Task: estimate the r²SCAN+rVV10 result for K6PbI8 (Fm-3m, No. 225).
Answer: electrons per atom (filled shells, K 3p) 6.0, band centre from the valence band top (filled shells, K 3p) -12.62 eV, electrons per atom (filled shells, Pb 6s) 2.0, band centre from the valence band top (filled shells, Pb 6s) -6.54 eV, electrons per atom (filled shells, Pb 6p) 1.6 and electrons per atom (filled shells, I 5p) 5.6

Q: What does r²SCAN+rVV10 give for Y3ZrSb5 (P63/mcm, No. 193)?
A: The mean Bader charge (Y) is 1.67 e, the mean Bader charge (Zr) is 1.29 e and the mean Bader charge (Sb) is -1.26 e.

Task: estimate the r²SCAN+rVV10 shifted to the HSE06 gap result for LiIn2AsSe2 (I-4m2, No. 119).
Answer: calculated onset above band gap 0.06 eV, onset of direct absorption at 10 per μm 2.67 eV, direct absorption at 589 nm 4.8 per μm and efficiency of an ideal solar cell 0.5 μm thick by direct absorption 29.5 %

Task: estimate the r2SCAN result for CoNi9Sb2 (P4/mmm, No. 123).
Answer: electrons per atom (filled shells, Co 3d) 7.7, band centre from the Fermi level (filled shells, Co 3d) -2.96 eV, electrons per atom (filled shells, Ni 3d) 8.9, band centre from the Fermi level (filled shells, Ni 3d) -2.19 eV, electrons per atom (filled shells, Sb 5s) 1.6 and band centre from the Fermi level (filled shells, Sb 5s) -11.12 eV

Task: estimate the r2SCAN result for Mg3Ir (P63/mmc).
Answer: wavelength (dip in reflectance) 660 nm and reflectance (dip in reflectance) 54 %

Q: What does r2SCAN give for PrFeSi2 (Cmcm)?
A: The mean Bader charge (Pr) is 1.47 e, the mean Bader charge (Fe) is -0.11 e and the mean Bader charge (Si) is -0.68 e.

Q: What does r²SCAN+rVV10 give for K2PmPuTe4 (P2/m)?
A: The electron mass (at 5° from a) is 4.6 m_e, the electron mass (along b) is 23 m_e and the electron mass (at 5° from the normal to the ab plane) is 34 m_e.

Task: estimate the r²SCAN+rVV10 shifted to the HSE06 gap result for Na3BaSr2BiAs2 (Amm2, No. 38).
Answer: calculated onset above band gap 0.34 eV, onset of direct absorption at 10 per μm 2.13 eV, direct absorption at 589 nm 9.6 per μm and efficiency of an ideal solar cell 0.5 μm thick by direct absorption 24.8 %

Task: estimate the r2SCAN result for 193Ir Mössbauer spectroscopy of Sc3Ir4Si4 (Immm, No. 71).
Answer: isomer shift against Ir metal (Ir) 0.04 mm/s

Task: estimate the r2SCAN result for BaSr2BiO6 (P21/c, No. 14).
Answer: quadrupole coupling size (Sr) 47.5 MHz, highest NQR line (Sr) 7.32 MHz, field gradient Vzz (Bi) -15.4 ×10²¹ V/m², field gradient's asymmetry (Bi) 0.96, quadrupole coupling size (Bi) 157 MHz and highest NQR line (Bi) 24.1 MHz

Task: estimate the r²SCAN+rVV10 result for MnTeS (P3m1).
Answer: sizes of spin moments (with spin-orbit coupling, Mn) 3.38 μB, sizes of spin moments (with spin-orbit coupling, Te) 0.25 μB and net spin moment (with spin-orbit coupling) 3.11 μB per formula unit

Task: estimate the r²SCAN+rVV10 result for RbNa2NpI6 (R3, No. 146).
Answer: energy of formation -1.46 eV/atom

Task: estimate the r2SCAN result for Ca3In3Ga (C2/m, No. 12).
Answer: bulk modulus 40 GPa

Task: estimate the r²SCAN+rVV10 result for RbK4Br5 (Immm).
Answer: nearest neighbours (K–Br) 3.26 Å and nearest neighbours (Rb–Br) 3.31 Å

Task: estimate the r²SCAN+U result for FeInF6 (R-3, No. 148).
Answer: electrons per atom (filled shells, F 2p) 5.7 and band centre from the valence band top (filled shells, F 2p) -2.07 eV

Q: What does r2SCAN give for Sr2MgAg7 (P-4m2, No. 115)?
A: The absorption of a small sphere in water (400 to 700 nm) is 39 μm²/μm³ and the absorption of a small sphere in water (700 to 1350 nm) is 3.7 μm²/μm³.